First-principles data

crystal; case; functional; remark; initial-state contribution to the Ga 1s binding energy shift from the average over Ga atoms in the defect-free film [eV]; Ga 1s binding energy shift in the initial-state approximation, relative to the same atom without the defect [eV]
underdense amorphous InGaZnO4 of density 5.24 g/cm³; "Ga atom (bonded to 4 O; 3.37 Å from the defect) at an O vacancy holding one H (charge +1; as H on metal; the missing O was bonded to 2 In and 2 Zn; nearest metals In at 2.0 Å, Zn at 2.2 Å, In at 2.2 Å, Zn at 2.3 Å and Ga at 3.4 Å)"; DFT (r2SCAN); "not checked against measurements; a learned potential made the glass; without the cell's charged background, about 0.2 eV higher per unit of positive charge; with the core hole its sign may differ"; 0.40; 0.23
amorphous Ga2O3; "Ga atom (bonded to 5 O; to 4 O without the defect; 3.67 Å from the defect) at an O vacancy (charge 0; the missing O was bonded to 3 Ga; nearest metals Ga at 1.6 Å, Ga at 1.6 Å, Ga at 1.9 Å, Ga at 3.4 Å and Ga at 3.5 Å)"; DFT (r2SCAN); "not checked against measurements; a learned potential made the glass; with the core hole its sign may differ"; -0.07; -0.08